Simulation summary

OH-terminated amorphous Al₂O₃ (7.2 OH nm⁻²), N atom (bonded to 2 C and Ta, and to Al of the surface) of intact adsorbed Ta(NMe2)5, adsorbed at a surface density of 0.45 × 10¹⁴ per cm²
functional: HSE06 ΔSCF on r2SCAN+rVV10 geometries
remark: not checked against measurements; one small patch, and a learned potential made the glass; the surface is metastable, as it has a lower form; partly dissociated, with a bond stretched by over 18%; at best metastable, as a reacted form is lower; a bond of the surface opens
core-level N 1s binding-energy shift relative to N bonded to 2 C and Ta in gaseous Ta(NMe2)5, a mean over 5 such atoms: 0.27 eV

SiO₂/Si₃N₄ interface, N atom (bonded to 2 Si at 1.73 to 1.79 Å and 1 Sb at 2.07 Å; bonded to the added Sb; 5.0 Å into the amorphous Si3N4 from the other interface) at a Si dangling bond (backed by three N) with Sb in place of the Si (charge +1; spin moment 1 μB; 6.7 Å into the amorphous Si3N4 from the interface) in a stack
functional: HSE06 ΔSCF
remark: atoms' shifts narrowly missed their lab check; one small model of the interface; the mean of any spin-split line
N 1s core-level shift with respect to the mean binding energy in the interior of a-Si₃N₄ without the defect: 0.53 eV

Si₃N₄ on polar-face GaN, N atom (bonded to 4 Ga at 1.88 to 2.03 Å; 2.9 Å from the defect's centre; 3.2 Å into the GaN from the interface at the N face (000-1) of GaN) at interstitial H (charge +1; 5.2 Å into the GaN from the interface at the N face (000-1) of GaN) in a stack
functional: r2SCAN ΔSCF on HSE06 geometries
remark: atoms' shifts narrowly missed their lab check; one small model of the interface
ΔBE (N 1s, same atom, with defect minus without): 0.67 eV

β-Si₃N₄, Irᵢ, charge -3, atom: N with 4 Si at 1.80 to 1.95 Å, 2.8 Å from the defect
functional: r2SCAN ΔSCF
remark: such values missed their lab check
ΔEB(N 1s) relative to the same site in the perfect lattice: -2.97 eV
N 1s core-level binding energy shift relative to the average over N sites in the perfect crystal: -2.87 eV
initial-state term of ΔEB(N 1s) (defective minus perfect crystal, same site): -2.26 eV
final-state contribution to the N 1s core-level shift relative to the same site in the perfect crystal: -0.71 eV

pristine TiN (100) facet, N atom (in C3H10NSi; bonded to H and Si, and to Ti of the surface) of the adsorbed product of the step SiMe3(NHSiMe3) → SiMe3* + NHSiMe3*, adsorbed at a surface density of 0.86 × 10¹⁴ per cm²
functional: RPBE ΔSCF on r2SCAN+rVV10 geometries
remark: not checked against measurements; the program warned about the relaxation's electronic state; the product may have lower forms; the hole is probably overscreened in this small cell
core-level N 1s binding-energy shift (relative to N bonded to H and 2 Si in gaseous SiMe3(NHSiMe3), after adding the adsorbate-free surface's work function): -3.18 eV

Si3N4 on the polar faces of Al0.25Ga0.75N, N atom (bonded to 1 Al at 1.82 Å and 2 Ga at 1.85 to 1.87 Å; 3.6 Å from the defect's centre; 0.9 Å into the Al0.25Ga0.75N from the interface at the N face (000-1) of Al0.25Ga0.75N) at an N vacancy (charge +1; 2.3 Å into the amorphous Si3N4 from the interface at the N face (000-1) of Al0.25Ga0.75N) in a stack
functional: PBEsol ΔSCF on HSE06 geometries
remark: atoms' shifts narrowly missed their lab check; one small model of the interface; includes a wider rearrangement of the stack; a bond of the stack has broken; a lower structure may be missing
N 1s CLS vs. the mean BE in the defect-free Al₀.₂₅Ga₀.₇₅N interior: -1.24 eV
N 1s ΔBE (initial-state part, ref. mean BE inside Al₀.₂₅Ga₀.₇₅N without the defect): -1.26 eV
screening contribution to the N 1s core-level shift, referenced to the average inside the Al₀.₂₅Ga₀.₇₅N without the defect: 0.02 eV

pristine AlN (10-10) facet, surface N atom (bonded to 3 Al, and to Hf of the adsorbate; 0.2 Å above the adsorbate-free surface's top heavy atom) beside adsorbed HfCp(NMe2)3 (with a ligand detached from its metal), adsorbed at a surface density of 0.59 × 10¹⁴ per cm²
functional: r2SCAN ΔSCF on r2SCAN+rVV10 geometries
remark: its lab check passed, but had no case like this; partly dissociated, with a bond stretched by over 18%; at best metastable, as a reacted form is lower
N 1s binding energy shift relative to the substrate peak: 0.12 eV
N 1s CLS in the initial-state approximation, relative to the substrate peak: 0.34 eV
final-state component of the N 1s CLS (referenced to the substrate line): -0.22 eV

fluorinated (-111) face of monoclinic-phase HfO₂ carrying 18.3 fluorine atoms per square nanometer, N atom (bonded to 2 C and Zr, and to Hf of the surface) of intact adsorbed ZrCp(NMe2)3, adsorbed at a surface density of 0.76 × 10¹⁴ per cm²
functional: r2SCAN ΔSCF on r2SCAN+rVV10 geometries
remark: not checked against measurements; the surface is metastable, as it has a lower form; partly dissociated, with a bond stretched by over 18%; a bond of the surface opens
ΔEB(N 1s) referenced to the mean of 3 N atoms bonded to 2 C and Zr in gas-phase CpZr(NMe2)3: 2.61 eV
initial-state part of the N 1s shift (relative to N bonded to 2 C and Zr in gaseous ZrCp(NMe2)3, a mean over 3 such atoms): 3.48 eV
final-state (screening) part of the N 1s shift (relative to N bonded to 2 C and Zr in gaseous ZrCp(NMe2)3, a mean over 3 such atoms): -0.87 eV

nitrided SiO₂/4H-SiC(11-20), N atom (bonded to 1 H at 1.03 Å and 3 Si at 1.83 to 1.90 Å; bonded to the added H; 0.8 Å into the 4H-SiC from the interface) at interstitial H (charge +1; at the interface) in a stack
functional: r2SCAN ΔSCF on HSE06 geometries
remark: atoms' shifts narrowly missed their lab check; one small model of the interface
ΔBE (N 1s, same atom, with defect minus without): 2.88 eV

bare Ta(110) slab, N atom (in C2H5N; bonded to 2 C, and to 3 Ta of the surface) of reacted SiMe2(NMe2)2 (split into C4H12NSi (on Ta), C2H5N (on Ta) and H (on Ta)), adsorbed at a surface density of 0.81 × 10¹⁴ per cm²
functional: r2SCAN ΔSCF on r2SCAN+rVV10 geometries
remark: not checked against measurements; other products may be lower
work-function-corrected N 1s BE shift (adsorbate-free surface Φ added) relative to N bonded to 2 C and Si in gas-phase Me2Si(NMe2)2: -0.20 eV
initial-state part of the N 1s shift (relative to N bonded to 2 C and Si in gaseous SiMe2(NMe2)2, after adding the adsorbate-free surface's work function): 2.87 eV
final-state (screening) part of the N 1s shift (relative to N bonded to 2 C and Si in gaseous SiMe2(NMe2)2, after adding the adsorbate-free surface's work function): -3.07 eV

adsorbate-free Ge(100) with buckled Ge-Ge dimers in a p(2×2) arrangement, N atom (in C6H14N; bonded to 2 C, and to Ge of the surface) of the adsorbed product of the step SiH3(NiPr2) → SiH3* + NiPr2*, adsorbed at a surface density of 0.78 × 10¹⁴ per cm²
functional: HSE06 ΔSCF on r2SCAN+rVV10 geometries
remark: not checked against measurements; the product may have lower forms
shift in N 1s binding energy from that of N bonded to 2 C and Si in SiH₃(NiPr₂) vapor: -1.36 eV

dimerized (100) face of Si₀.₅Ge₀.₅, each dimer carrying OH on its silicon atom and H on its germanium atom, with the OH groups zigzagging from side to side along the row, N atom (bonded to 2 C and Hf, and to Si of the surface) of intact adsorbed Hf(NMe2)4, adsorbed at a surface density of 0.82 × 10¹⁴ per cm²
functional: PBEsol ΔSCF on r2SCAN+rVV10 geometries
remark: not checked against measurements; one random arrangement of the alloy; at best metastable, as a reacted form is lower
N 1s core-level shift with respect to N bound to 2 C and Hf in gas-phase Hf(NMe2)4: 0.44 eV

pristine In₀.₅Ga₀.₅As (110) facet, N atom (bonded to 2 C and Si) of intact adsorbed SiMe2(NMe2)2, adsorbed at a surface density of 0.69 × 10¹⁴ per cm²
functional: r2SCAN ΔSCF on r2SCAN+rVV10 geometries
remark: not checked against measurements; the alloy is an ordered stand-in
N 1s binding energy shift relative to N bonded to 2 C and one Si in gas-phase SiMe2(NMe2)2: 0.03 eV
initial-state shift ΔE_init(N 1s) relative to N bonded to 2 C and Si in a free SiMe2(NMe2)2 molecule: 1.32 eV
final-state contribution to the N 1s binding-energy shift relative to N bonded to 2 C and Si in gas-phase SiMe2(NMe2)2: -1.29 eV

dehydrated a-SiO₂ surface carrying free OH groups (1.4 per nm²) alongside strained, exposed Si atoms, N atom (bonded to 2 C and Zr, and to Si of the surface) of intact adsorbed Zr(NEtMe)4, adsorbed at a surface density of 0.69 × 10¹⁴ per cm²
functional: PBEsol ΔSCF on r2SCAN+rVV10 geometries
remark: not checked against measurements; one small patch, and a learned potential made the glass; the surface is metastable, as it has a lower form; at best metastable, as a reacted form is lower
N 1s core-level shift with respect to N bound to 2 C and Zr in gaseous Zr(NEtMe)4: 1.75 eV

distorted, bare (100) slab of cubic TaN, N atom (bonded to 2 C and W, and to Ta of the surface; one of 2 alike) of intact adsorbed W(NtBu)2(NMe2)2, adsorbed at a surface density of 0.65 × 10¹⁴ per cm²
functional: r2SCAN ΔSCF on r2SCAN+rVV10 geometries
remark: not checked against measurements; the thin slab distorts; the surface is metastable, as it has a lower form; the slab is probably too thin, so it may be 0.4 eV off; at best metastable, as a reacted form is lower; a bond of the surface opens
core-level N 1s binding-energy shift (relative to N bonded to 2 C and W in gaseous W(NtBu)2(NMe2)2, after adding the adsorbate-free surface's work function): -1.01 eV
initial-state part of the N 1s shift (relative to N bonded to 2 C and W in gaseous W(NtBu)2(NMe2)2, after adding the adsorbate-free surface's work function): 0.77 eV
final-state (screening) part of the N 1s shift (relative to N bonded to 2 C and W in gaseous W(NtBu)2(NMe2)2, after adding the adsorbate-free surface's work function): -1.78 eV

hydroxylated monoclinic ZrO2(-111), with 4.5 bridging OH per nm², N atom (bonded to 2 N, and to Zr of the surface) of intact adsorbed benzotriazole, coverage 0.75 per nm²
functional: PBEsol ΔSCF on r2SCAN+rVV10 geometries
remark: not checked against measurements; at best metastable, as a reacted form is lower; a bond of the surface opens
core-level N 1s binding-energy shift (relative to N bonded to 2 N in gaseous benzotriazole): -0.56 eV

c-BN, vanadium incorporated on the boron sublattice, charge +2, atom: N with 3 B at 1.59 Å and 1 V at 1.75 Å, 1.7 Å from the defect
functional: r2SCAN ΔSCF
remark: such values missed their lab check
EB(N 1s) − EB(N 1s, perfect crystal): 1.46 eV
initial-state contribution to the N 1s core-level shift relative to the perfect crystal: 2.13 eV
final-state relaxation contribution to the N 1s BE shift from the perfect-lattice value: -0.67 eV

bare Mo(110) slab, N atom (bonded to 2 C and Ta, and to Mo of the surface; one of 2 alike) of intact adsorbed Ta(NtBu)(NEt2)3, adsorbed at a surface density of 0.65 × 10¹⁴ per cm²
functional: PBEsol ΔSCF on r2SCAN+rVV10 geometries
remark: not checked against measurements
core-level N 1s binding-energy shift (relative to N bonded to 2 C and Ta in gaseous Ta(NtBu)(NEt2)3, after adding the adsorbate-free surface's work function): 0.16 eV

gaseous hydrogen cyanide (HCN), N atom (bonded to C), gas phase, single molecule
functional: CCSD(T) with a fixed core hole on r2SCAN+rVV10 geometries
ΔEB(N 1s) relative to N bound to 3 H in NH₃(g): 1.25 eV

SiO2 on the polar faces of Al0.25Ga0.75N, N atom (bonded to 1 Si at 1.89 Å, 1 Al at 1.96 Å and 2 Ga at 1.97 Å; bonded to the added Si; 1.3 Å into the Al0.25Ga0.75N from the interface at the metal face (0001) of Al0.25Ga0.75N) at a Ga dangling bond (backed by three N) with Si in place of the Ga (charge 0; 0.5 Å into the Al0.25Ga0.75N from the interface at the metal face (0001) of Al0.25Ga0.75N) in a stack
functional: r2SCAN ΔSCF on HSE06 geometries
remark: atoms' shifts narrowly missed their lab check; one small model of the interface
ΔBE (N 1s, same atom, with defect minus without): 0.15 eV

bare (110) surface of rutile SnO₂, N atom (in C2H6N; bonded to 2 C, and to Sn of the surface) of reacted HfCp(NMe2)3 (split into C9H17HfN2 (on O) and C2H6N (on Sn)), adsorbed at a surface density of 0.78 × 10¹⁴ per cm²
functional: r2SCAN ΔSCF on r2SCAN+rVV10 geometries
remark: not checked against measurements; other products may be lower
N 1s core-level shift (CLS) vs. N bonded to 2 C and Hf in gas-phase CpHf(NMe2)3, averaged over 3 such atoms: 0.73 eV
ground-state (initial-state) contribution to the N 1s binding-energy shift relative to N bonded to 2 C and Hf in gaseous HfCp(NMe2)3, averaged over 3 such atoms: 2.02 eV
ΔEFS, final-state part of the N 1s CLS referenced to N bound to 2 C and Hf in gaseous CpHf(NMe2)3, mean of 3 such atoms: -1.29 eV

MgO [Fm-3m], N on O's site next to Sc on Mg's site, charge 0, atom: N with 1 Sc at 2.00 Å and 5 Mg at 2.10 Å, part of the defect
functional: PBEsol ΔSCF on r2SCAN geometries
remark: such values missed their lab check
N 1s core-level shift with respect to N_O in the -1 charge state: 1.05 eV

adsorbate-free Si(100) with buckled Si-Si dimers in a p(2×2) arrangement, N atom (bonded to 2 C and Hf, and to Si of the surface; one of 2 alike) of intact adsorbed HfCp(NMe2)3, adsorbed at a surface density of 0.85 × 10¹⁴ per cm²
functional: PBEsol ΔSCF on r2SCAN+rVV10 geometries
remark: not checked against measurements; partly dissociated, with a bond stretched by over 18%
N 1s core-level shift (CLS) vs. N bonded to 2 C and Hf in gas-phase CpHf(NMe2)3, averaged over 3 such atoms: 1.54 eV

fully strained Al₀.₂₅Ga₀.₇₅N epilayer on GaN(0001), N atom (bonded to 4 Ga at 1.86 to 2.01 Å; 3.2 Å from the defect's centre; 3.5 Å into the GaN from the interface at the N face (000-1) of GaN) at an N vacancy (charge +3; 3.6 Å into the GaN from the interface at the N face (000-1) of GaN) in a stack
functional: r2SCAN ΔSCF on HSE06 geometries
remark: atoms' shifts narrowly missed their lab check; one small model of the interface; the alloy is an ordered stand-in
N 1s CLS vs. the mean BE in the defect-free GaN interior: 1.22 eV